First-principles data

When PdMg2O4 [Imma] is calculated with PBE, the bulk modulus is 136 GPa.

When CdHg2O3 [Ama2] is calculated with r2SCAN+rVV10, the bulk modulus is 57 GPa.